| crystal | space group | case | functional | IP [eV] |
|---|---|---|---|---|
| La2HfO5 | Pnma | (210) surface, ending in 3 O over 2 O, from the bulk band edges | HSE | 6.83 |
| olivine-type Ca2SiSe4 | - | (100) slab, terminated by Ca over 2 Se, from the bulk band edges | r2SCAN+rVV10 | 3.48 |
| V2P4S13 | P-1 | (001) slab, terminated by P over S and 2 S, from the bulk band edges | HSE | 6.59 |
| γ-Cu2V2O7 | - | (010) slab, terminated by O over O and Cu2O, from the bulk band edges | r²SCAN | 7.14 |
| Pb6O4(BO3)(NO3) | Pmmn | (011) surface, ending in O over O, from the bulk band edges | HSE | 6.23 |
| Cu2ZnSiSe2S2 | C2 | (110) surface, ending in half a plane of Zn over S, from the bulk band edges | r²SCAN | 5.21 |
| CoCrO4 (cobalt chromium oxide) | Cmcm | (112) slab, terminated by O over O, O and CrO, from the bulk band edges | HSE | 8.13 |
| RbYbO2 | R-3m | (10-14) surface, ending in O over RbYb, from the bulk band edges | r²SCAN | 2.95 |